Computed values

We ran GW (G₀W₀@LDA) on wurtzite zinc sulfide in P6₃mc (under biaxial strain of -3% in the (0001) plane) and found that its computed smallest valence-to-conduction band gap at the same k-point is 3.437 eV. In the lab, unstrained ZnS (2H, P63mc) shows a band gap of 3.91 eV (2 K, gap at Gamma).
We ran MACE-MPA-0 (machine-learned potential) on AlBPSb in P3m1 and found that its bulk modulus K is 86 GPa.
When GaBNP in P3m1 (cell parameters taken from InBNP) is calculated with PBEsol, the avg. NN distance rNN is 1.845 angstrom and the mean Ga-site bond distance (CN = 3) is 2.061 angstrom.
When MgPbSe2 in P4/mmm is calculated with LDA, the cell volume per atom is 24 Å³ per atom.